gas-phase reaction LaCp2(NiPr2) → LaCp2 + NiPr2 | a collision-limit estimate on CCSD(T)//PBE0-D3(BJ) (remark: not checked against measurements; a large T1 diagnostic) | log₁₀ of the upper-bound high-pressure-limit rate coefficient in s⁻¹ at 200 °C: -18.6 | log₁₀ of the upper-bound high-pressure-limit rate coefficient in s⁻¹ at 300 °C: -11.7 | log₁₀ of the upper-bound high-pressure-limit rate coefficient in s⁻¹ at 400 °C: -6.8
gas-phase reaction [AlMe2(OMe)]2 → 2 AlMe2(OMe) | a collision-limit estimate on CCSD(T)//PBE0-D3(BJ) (remark: not checked against measurements) | log₁₀ of the upper-bound high-pressure-limit rate coefficient in s⁻¹ at 200 °C: -6.5 | log₁₀ of the upper-bound high-pressure-limit rate coefficient in s⁻¹ at 300 °C: -1.8 | log₁₀ of the upper-bound high-pressure-limit rate coefficient in s⁻¹ at 400 °C: 1.5
gas-phase reaction VO(OiPr)3 → VO(OiPr)2 + OiPr | a collision-limit estimate on r2SCAN-D4//PBE0-D3(BJ) (remark: not checked against measurements) | log₁₀ of the upper-bound high-pressure-limit rate coefficient in s⁻¹ at 200 °C: -20.2 | log₁₀ of the upper-bound high-pressure-limit rate coefficient in s⁻¹ at 300 °C: -12.9 | log₁₀ of the upper-bound high-pressure-limit rate coefficient in s⁻¹ at 400 °C: -7.7
gas-phase reaction Ti(NHMe)(OMe)3 → Ti(OMe)3 + NHMe | a collision-limit estimate on CCSD(T)//PBE0-D3(BJ) (remark: not checked against measurements) | log₁₀ of the upper-bound high-pressure-limit rate coefficient in s⁻¹ at 200 °C: -15.7 | log₁₀ of the upper-bound high-pressure-limit rate coefficient in s⁻¹ at 300 °C: -9.6 | log₁₀ of the upper-bound high-pressure-limit rate coefficient in s⁻¹ at 400 °C: -5.3
gas-phase reaction [InCl2(OAc)]2 → 2 InCl2(OAc) | a collision-limit estimate on r2SCAN-D4//PBE0-D3(BJ) (remark: not checked against measurements) | log₁₀ of the upper-bound high-pressure-limit rate coefficient in s⁻¹ at 200 °C: 7.5 | log₁₀ of the upper-bound high-pressure-limit rate coefficient in s⁻¹ at 300 °C: 9.4 | log₁₀ of the upper-bound high-pressure-limit rate coefficient in s⁻¹ at 400 °C: 10.8
the gas-phase reaction IrCp(CO)(CNMe) → IrCp(CNMe) + CO, CNMe: methyl isocyanide | a collision-limit estimate on ωB97M-V//PBE0-D3(BJ) (remark: not checked against measurements; a ground state's spin is unsure) | log₁₀ of the upper-bound high-pressure-limit rate coefficient in s⁻¹ at 400 °C: -2.3
gas-phase reaction Pt(C5Me5)Me3 → Pt(C5Me5)Me2 + Me | a collision-limit estimate on ωB97M(2)//PBE0-D3(BJ) (remark: not checked against measurements) | log₁₀ of the upper-bound high-pressure-limit rate coefficient in s⁻¹ at 300 °C: -1.7 | log₁₀ of the upper-bound high-pressure-limit rate coefficient in s⁻¹ at 400 °C: 1.4
gas-phase reaction Zr(OH)(OMe)3 → Zr(OH)(OMe)2 + OMe | a collision-limit estimate on CCSD(T)//PBE0-D3(BJ) (remark: not checked against measurements) | log₁₀ of the upper-bound high-pressure-limit rate coefficient in s⁻¹ at 200 °C: -33.8 | log₁₀ of the upper-bound high-pressure-limit rate coefficient in s⁻¹ at 300 °C: -24.6 | log₁₀ of the upper-bound high-pressure-limit rate coefficient in s⁻¹ at 400 °C: -18.1
the gas-phase reaction [IrCl(PF3)2]2 → 2 IrCl(PF3)2 | a collision-limit estimate on ωB97M(2)//PBE0-D3(BJ) (remark: not checked against measurements) | log₁₀ of the upper-bound high-pressure-limit rate coefficient in s⁻¹ at 200 °C: -8.0 | log₁₀ of the upper-bound high-pressure-limit rate coefficient in s⁻¹ at 300 °C: -3.1 | log₁₀ of the upper-bound high-pressure-limit rate coefficient in s⁻¹ at 400 °C: 0.3
gas-phase reaction Ge(OAc)2 → Ge(OAc) + OAc | a collision-limit estimate on ωB97M-V//PBE0-D3(BJ) (remark: not checked against measurements) | log₁₀ of the upper-bound high-pressure-limit rate coefficient in s⁻¹ at 200 °C: -26.4 | log₁₀ of the upper-bound high-pressure-limit rate coefficient in s⁻¹ at 300 °C: -18.4 | log₁₀ of the upper-bound high-pressure-limit rate coefficient in s⁻¹ at 400 °C: -12.9
gas-phase reaction AlCl3(py) → AlCl3 + pyridine, py: pyridine | a collision-limit estimate on PBE0-D3(BJ) (remark: not checked against measurements) | log₁₀ of the upper-bound high-pressure-limit rate coefficient in s⁻¹ at 200 °C: -0.7 | log₁₀ of the upper-bound high-pressure-limit rate coefficient in s⁻¹ at 300 °C: 2.7
the gas-phase reaction W(CO)5(NMe3) → W(CO)5 + NMe3 | a collision-limit estimate on PBE0-D3(BJ) (remark: not checked against measurements) | log₁₀ of the upper-bound high-pressure-limit rate coefficient in s⁻¹ at 200 °C: 2.5 | log₁₀ of the upper-bound high-pressure-limit rate coefficient in s⁻¹ at 300 °C: 5.3 | log₁₀ of the upper-bound high-pressure-limit rate coefficient in s⁻¹ at 400 °C: 7.3